Calculated properties

HSEsol gives ScIn₂N₃ (Cmc2₁) a calculated band gap of 2.50 eV.

rev-vdW-DF2 predicts that lanthanum yttriate (11-20) (P3m1) (5.7 Å thick film) has a calculated band gap of 2.27 eV.

r2SCAN+rVV10 gives the (100) surface of AgCuAl (Imm2) (4.5 Å film) a calculated band gap of 0.00 eV.

GW (G₀W₀@PBE) gives SnGeSe2 (Pmn21) a calculated band gap of 0.83 eV.